Calculated properties

Task: estimate the r2SCAN result for intermetallic TiNbWAl<sub>9</sub> (Cm).
Answer: lattice constant a 9.275 Å, lattice constant b 3.806 Å and lattice constant c 11.40 Å

Task: estimate the PBEsol result for O substituting for F (site 2 of 2) in Ag2MnF6 (C2/m) (16.7% O).
Answer: lattice constant a 5.386 Å, lattice constant b 9.246 Å, lattice constant c 4.773 Å, mean distance from the doped site to its nearest neighbour 1.702 Å and change in volume per atom -4.042 %

Task: estimate the r2SCAN result for Se substituting for Cl in Ag2ClF2 (Fddd) (1 in 6).
Answer: lattice constant a 7.850 Å, lattice constant b 8.986 Å, lattice constant c 9.530 Å, mean distance from the doped site to its 2 nearest neighbours 2.548 Å and change in volume per atom -0.098 %

Q: What does r2SCAN give for titanium-site hafnium in epsilon-dititanium nitride (P4<sub>2</sub>/mnm) (Hf doping level: 6.25%)?
A: The lattice constant a is 4.964 Å, the lattice constant c is 3.038 Å, the mean distance from the doped site to its 3 nearest neighbours is 2.158 Å and the change in volume per atom is 1.672 %.

Task: estimate the r2SCAN result for Mg substituting for Ca in CaAu2Al (R-3m) (1 in 8).
Answer: lattice constant a 4.450 Å, lattice constant c 14.86 Å, mean distance from the doped site to its 14 nearest neighbours 3.287 Å and change in volume per atom -2.008 %

Q: What does r2SCAN give for tin-site antimony in intermetallic Rh<sub>3</sub>Sn (Pm-3m) (site fraction 1/8)?
A: The lattice constant a is 3.924 Å, the mean distance from the doped site to its 12 nearest neighbours is 2.770 Å and the change in volume per atom is 0.031 %.

Task: estimate the PBEsol result for a (10-10) film of Ti3Pd3Ge2Si (about 11 Å thick (on the ordered crystal's own axes)).
Answer: lattice constant a 3.644 Å, lattice constant b 6.525 Å, mean distance to the nearest neighbour 2.515 Å and height between the outermost atoms 9.847 Å

Task: estimate the r2SCAN result for ordered In<sub>0.4</sub>Ga<sub>0.6</sub>N (Cm).
Answer: lattice constant a 5.753 Å, lattice constant b 3.322 Å and lattice constant c 13.82 Å